Calculated properties

compound	space group	system	theory	remark	result
antipolar orthorhombic (Pbca) HfO2 with Ce on 6.25% of the cation sites	-	stress-free, one quasi-random Hf30Ce2O64 cell	LDA	not checked against measurements	calculated bandgap energy (counting any defect levels) 2.32 eV
N atom at an interstitial site inside a suspended 2H-MoTe₂ monolayer	-	-	r²SCAN+rVV10	such values missed their lab check	(2−/−) charge transition level above the VBM 1.67 eV; (2−/−) charge transition level below the CBM -0.50 eV; (-1/-2) transition level referenced to vacuum -3.40 eV
amorphous Ga₂O₃ (a-Ga₂O₃)	-	O atom (bonded to 3 Ga; 3.37 Å from the defect) at an O vacancy holding one H (charge +1; as H on metal; the missing O was bonded to 3 Ga; nearest metals Ga at 1.8 Å, Ga at 2.0 Å, Ga at 2.3 Å, Ga at 3.1 Å and Ga at 3.2 Å)	HSE06 on r²SCAN geometries	such values missed their lab check; a learned potential made the glass	oxygen-17 quadrupolar coupling C_Q 6.60 MHz
SiC	P63mc	4H polytype, in biaxial tension in (10-10), equal strains in the plane, free along its normal	r2SCAN	-	relative volume change at 0.8% biaxial strain 1.4 %; relative volume change at 2% biaxial strain 3.5 %; relative volume change at 4% biaxial strain 7.0 %; relative volume change at 6% biaxial strain 10.7 %; relative volume change at 8% biaxial strain 14.5 %; relative volume change at 10% biaxial strain 18.3 %
non-crystalline In–Ga–Zn oxide with [In]:[Ga]:[Zn] = 3:1:2	-	O atom (bonded to 2 Ga and 1 Zn; 3.29 Å from the defect) at an O vacancy (charge 0; the missing O was bonded to 2 In and 1 Ga; nearest metals In at 1.7 Å, In at 2.3 Å, Ga at 2.4 Å, Ga at 3.1 Å and Zn at 3.5 Å)	r2SCAN	such values missed their lab check; a learned potential made the glass; it may ionize in a larger cell	oxygen-17 quadrupolar coupling C_Q 5.66 MHz; electric field gradient asymmetry parameter 0.26
vapor-phase ligand metathesis of MoF₆ with BCl₃ giving MoClF₅ and BCl₂F	-	-	transition-state theory with Eckart tunneling on ωB97M-V//ωB97X-D3(BJ)	not checked against measurements	log10 of the per-collision reaction probability at 100 °C in the high-pressure limit -13.9; log10 of the per-collision reaction probability at 200 °C in the high-pressure limit -11.9; log10 of the per-collision reaction probability at 300 °C in the high-pressure limit -10.7; log10 of the per-collision reaction probability at 400 °C in the high-pressure limit -9.8
clean ruthenium (0001) surface	-	reaction AlMe3 → C3H8Al* + H* (by C-H scission; AlMe3 = trimethylaluminium) at a full inhibitor layer of butanethiol (bound by BuSH → C4H9S* + ½ H2; 5.7 per nm²), surface cell area 1.57 nm²	optB88-vdW//r²SCAN+rVV10	not checked against measurements; a higher saddle may lie on the way; other bonds change too; the inhibitors move aside, over an unknown barrier; the top may be a constrained point on the way into the layer	apparent activation energy relative to the separated reactants 2.21 eV; shift of the transition-state energy by the inhibitor, inhibited less uninhibited surface, each at its best site 3.31 eV
a-InGaO (In:Ga = 3:1)	-	O atom (bonded to 1 In and 2 Ga; 2.49 Å from the defect) at interstitial H (charge +1; as a hydroxyl; nearest metals In at 2.6 Å, In at 2.6 Å, Ga at 2.8 Å, In at 2.8 Å and In at 3.2 Å)	r2SCAN	not checked against measurements; a learned potential made the glass; includes a lasting rearrangement of the glass; without the cell's charged background, about 0.2 eV higher per unit of positive charge; with the core hole its sign may differ	ΔE_B(O 1s, initial state) with respect to the pristine-film O average -0.15 eV; O 1s binding energy shift without final-state effects, relative to the same atom in the absence of the defect 0.31 eV
fluorinated m-HfO₂(1̄11) slab with 18.3 F atoms per nm² of surface	-	surface F atom (bonded to Hf; 0.5 Å below the adsorbate-free surface's top heavy atom) beside reacted AlMe3 (split into CH3Al (on F) and C2H6 (with no bond to the surface)), adsorbate coverage of 0.76 per nm²	r²SCAN on r²SCAN+rVV10 geometries	the surface is metastable, as it has a lower form; other products may be lower	F Bader charge (ground state) -0.69 e; Bader charge of F with the core hole (hole charge included) 0.04 e
the gas-phase dissociative electron attachment e⁻ + Te(SH) → Te + SH⁻	-	-	B2GP-PLYP-D3(BJ)//ωB97X-D3(BJ)	not checked against measurements	thermodynamic threshold (T = 0 K) 0.05 eV
aqueous oxidation of the Si-Si bond of SiH2(OH)-Si(SiH3)(GeH3)2 (a cluster model of SiGe) by HO2⁻	-	microsolvated by 3 additional H2O, c(etchant) = 1 mol/L, oxidation in multiple steps	ωB97M-V/C-PCM//B3LYP-D4	this method missed its lab check; the change with temperature is unreliable	log10(k_Eyring/s⁻¹) per bond at 80 °C with 1 mol/L etchant 8.8
H-terminated Si(100)-(2×1) (one H per dimer atom) vs. a-SiO₂ (4.1 OH/nm²)	-	initial uptake of Mo(C6H6)2 with no inhibitor, precursor pressure of 10 Pa	transition-state theory on HSE06-D3(BJ)//r²SCAN+rVV10 (no better than guessing on published processes)	r2SCAN+rVV10 missed its lab check on sticking probabilities; first steps on ideal surfaces, not a film's selectivity; one patch of a glass that a learned potential made; the limits are for a further step that takes 1 s or no time; the slab has a lower form; this approach missed its lab check on selectivity; uptake on H-terminated Si is rough; uptake on SiO2 may be too low	lower limit on log10 of the uptake rate on H-terminated Si normalized to that on SiO₂ at 150 °C -11.2; lower limit on log10 of the uptake rate on H-terminated Si normalized to that on SiO₂ at 250 °C -8.8; lower limit on log10 of the uptake rate on H-terminated Si normalized to that on SiO₂ at 350 °C -7.2; upper bound on log10 of the ratio of the uptake rate on H-terminated Si to that on SiO₂ at 150 °C -8.7; upper bound on log10 of the ratio of the uptake rate on H-terminated Si to that on SiO₂ at 250 °C -4.2; upper bound on log10 of the ratio of the uptake rate on H-terminated Si to that on SiO₂ at 350 °C -1.1